First-principles data

compound & space group & case & functional & remark & result \\
\hline
Sc2RuNi & Fm-3m & (110) surface, 8.9 Å film & HISS & - & near-Fermi-level density of states (DOS, window half-width ≈ 0.2 eV) 0.486 states/eV per atom \\
PtNi$_{5}$Al$_{6}$ & P4/mmm, no. 123 & neutral V$_{\mathrm{Ni}}$ center (site 3 of 3), 48-atom simulation cell & r2SCAN & - & average outward relaxation of the first-neighbor shell around the defect -0.051 Å; displacement d$_{max}$ of the most displaced host atom 0.134 Å \\
Sr$_{4}$IrAu & P4/mmm, no. 123 & - & HSE06 & - & near-Fermi-level density of states (DOS, window half-width ≈ 0.2 eV) 0.218 states/eV per atom \\
(11-20)-oriented MnFe$_{2}$Ni surface & P3m1, no. 156 & 4.9-Å-thick slab & MEAM (force field) & - & γ$_{surf}$ 2.03 J/m² \\
(100)-oriented Ti$_{6}$C$_{2}$N surface & P4$_{2}$/mnm, no. 136 & 9.9-Å-thick slab & HSE06 & doubtful: it includes the strain energy of another functional's geometry & γ$_{surf}$ 2.97 J/m² \\
NbPt2 & Immm & Ag substituting for Nb, 1 in 9 & r2SCAN+SOC & - & near-Fermi-level density of states (DOS, window half-width ≈ 0.4 eV) 0.591 states/eV per atom \\
Zr4Co7Ge6 & Im-3m & In substituting for Zr, 1 in 8 & MS1 & - & near-Fermi-level density of states (DOS, window half-width ≈ 0.4 eV) 0.535 states/eV per atom \\
A15 Ti$_{3}$Ir & Pm-3n, no. 223 & Ta$_{\mathrm{Ti}}$ center, substitution level 1/24 & mBEEF & - & near-Fermi-level density of states (DOS, window half-width ≈ 0.4 eV) 1.240 states/eV per atom \\
CaTi$_{2}$O$_{4}$ & Cmcm, no. 63 & Sb$_{\mathrm{Ca}}$ center, substitution level 1/6 & HSE06 & doubtful: the cell isn't fully relaxed & substitutional energy 7.16 eV \\
Ga4Al4Te3Se5 & P3m1 & P substituting for Se (site 2 of 5), 1 in 20 & r2SCAN+D3(BJ) & - & cell length a 3.882 Å; cell length c 32.77 Å; average distance from the impurity site to the 3 nearest atoms 2.348 Å; volumetric strain based on volume per atom -0.860 % \\
Ti$_{2}$Ni$_{5}$Pd & I4/mmm, no. 139 & - & MACE-MPA-0 (machine-learned potential) & - & bulk modulus B 189 GPa \\
(100)-oriented ZrTa$_{2}$N surface & P4/nmm, no. 129 & 4.9-Å-thick slab & PBEsol & - & γ$_{surf}$ 2.67 J/m² \\
Cu$_{2}$TeCl$_{6}$ & - & freestanding sheet & GAM & - & conduction band minimum below the vacuum level 4.36 eV \\
Zr6RuIn & R-3 & (10-10) surface, 7.0 Å film & GAM & - & calculated E$_{g}$ 0.00 eV \\
GaAl2N3 & C2/m & (100) surface, 12.3 Å film & PBEsol & - & ionization potential 4.73 eV \\
CsO2Cl & Cmcm & (100) surface, 9.7 Å film & r2SCAN & - & ionization potential 4.94 eV \\